Simulation summary

compound; space group; system; theory; remark; mean distance to the closest neighbouring atom [Å]; film thickness t from the outermost nuclear positions [Å]; smallest interatomic separation [Å]
AuInTe2(11-20) surface; P3m1; d_slab = 6.9 Å; DFT-PBE; -; 2.757; 5.265; 2.669
β-NaFeO2-type zinc germanium nitride(100) surface; -; d_slab = 5.5 Å; DFT-PBE; -; 1.818; 3.915; 1.777
TiNiGe2(010) surface; Pmn21; d_slab = 11.8 Å; DFT-PBE; -; 2.488; 10.51; 2.418
rock-salt PbTe; Fm-3m; (110) surface, 11.6 Å film; DFT-PBE; -; 3.170; 9.268; 3.111
NiAs-type lanthanum monoiodide(11-20) surface; -; d_slab = 9.9 Å; DFT-PBE; -; 3.261; 8.440; 3.157
CrMnTe2(11-20) surface; P-3m1; d_slab = 4.2 Å; DFT-PBE; -; 2.735; 2.836; 2.728
wurtzite cadmium sulfide(11-20) surface; P63mc; d_slab = 6.3 Å; DFT-PBE; -; 2.506; 4.439; 2.473
CoNiSi2(010) surface; Pmn21; d_slab = 10.3 Å; DFT-r2SCAN; -; 2.254; 9.319; 2.244
PdPtTe2(11-20) surface; P-3m1; d_slab = 6.3 Å; DFT-PBEsol; -; 2.653; 4.100; 2.641
MnSe2 (manganese diselenide); Pa-3; (001) face, d_slab = 8.7 Å; DFT-PBEsol; not the ground state; 2.363; 7.650; 2.334
YMnAs2; P4/nmm; (100) surface, 5.8 Å film; DFT-PBE; -; 2.619; 3.977; 2.374
FeB-type hafnium monosilicide(010) surface; -; d_slab = 7.5 Å; DFT-PBEsol; -; 2.528; 5.794; 2.398